Computed values

ScMn$_{3}$Ni$_{8}$ intermetallic (P3m1)
functional: DFT-r2SCAN
average Sc Bader charge: 1.58 e
average Mn Bader charge: 0.67 e
average Ni Bader charge: -0.45 e

Ca$_{2}$PtAu$_{3}$Ge$_{4}$ (calcium platinum gold germanide) (P$\bar{4}$m2)
functional: DFT-r2SCAN
average Ca Bader charge: 1.47 e
average Pt Bader charge: -0.93 e
average Au Bader charge: -0.92 e
average Ge Bader charge: 0.19 e

TaPd$_{2}$Pt$_{5}$ intermetallic (I4/mmm)
functional: DFT-r2SCAN
average Ta Bader charge: 1.91 e
average Pd Bader charge: 0.05 e
average Pt Bader charge: -0.40 e

Ba3N2 (P-3m1)
functional: r2SCAN+rVV10
average Ba Bader charge: 1.14 e
average N Bader charge: -1.71 e